rutile-type TiO2, stress-free, space group I212121, the ideal rutile cell's axes a ≤ b, single domain at 0 K and fixed strain by DFT-PBEsol (remark: the same calculation in r2SCAN+rVV10 missed its lab check; its symmetry isn't settled; undoped rutile TiO2 comes out much too soft) → secant permittivity along c between ±1 MV/cm 415, induced polarisation along the c axis at 1 MV/cm 36.67 μC/cm2, c-axis energy storage density (ESD) at 1 MV/cm 11.54 J/cm³